First-principles data

1. InAs [F-43m], [221] tensile deformation with full transverse and shear relaxation: r2SCAN meta-GGA d(In–As) of the most stretched bond at tensile strain ε = 12.5% 2.825 Å, d(In–As) of the most stretched bond at tensile strain ε = 15% 2.873 Å, d(In–As) of the most stretched bond at tensile strain ε = 17.5% 2.924 Å, d(In–As) of the most stretched bond at tensile strain ε = 20% 2.988 Å, d(In–As) of the most stretched bond at tensile strain ε = 22.5% 3.053 Å, d(In–As) of the most stretched bond at tensile strain ε = 25% 3.233 Å